First-principles data

the gas-phase addition OsO4 + HF → OsO3(OH)F | ωB97X-D3(BJ) | Hirshfeld charge on the Os in the first reactant: 0.97 e | H-F distance (reacting bond in the second reactant): 0.93 Å | H-F Mayer bond order (reacting bond in the second reactant): 0.97